Calculated properties

* cassiterite (tin dioxide), zinc on the tin site complexed with zinc on the tin site, charge -3, spin 1/2, about Cs symmetry, nucleus: Sn with 6 O at 2.00 to 2.08 Å, 4.66 Å from the atom with the most spin: HSE (remark: the isotropic part lacks core polarization) principal ¹¹⁹Sn hyperfine value (smallest in size) 26.4 MHz, principal ¹¹⁹Sn hyperfine value (middle in size) 26.5 MHz, principal ¹¹⁹Sn hyperfine value (largest in size) 28.1 MHz